Simulation summary

Q: What does PBE+D3(BJ) give for WVS4 [P-6m2, #187] ((0001) plane strained biaxially by +1%)?
A: The volume is 17 Å³ per atom.